DFT results

r²SCAN, from the Fermi surface gives Al2 Co2 Ge3 Mo1 in P-1 a directionally averaged Drude plasma energy of 1.69 eV.

r²SCAN, from the Fermi surface predicts that Sc2ZrAs in I-4 has a directionally averaged Drude plasma energy of 1.52 eV.

r²SCAN+rVV10, from the Fermi surface predicts that Mo2 S2 Sb1 in P2$_1$/m has a directionally averaged Drude plasma energy of 2.68 eV.

r²SCAN+rVV10, from the Fermi surface predicts that Au7 Co1 Cu2 O2 Pt1 in P3m1 has a directionally averaged Drude plasma energy of 5.88 eV.

r²SCAN, from the Fermi surface predicts that TaCo2B2 in P31 has a directionally averaged Drude plasma energy of 1.58 eV.

r²SCAN+rVV10, from the Fermi surface predicts that F1 Li3 Pt2 in R-3m has a directionally averaged Drude plasma energy of 6.16 eV.

r²SCAN+rVV10, from the Fermi surface predicts that RbW4S8 in P-1 has a directionally averaged Drude plasma energy of 1.58 eV.

r²SCAN, from the Fermi surface gives Fe8N in I4/mmm a directionally averaged Drude plasma energy of 2.89 eV.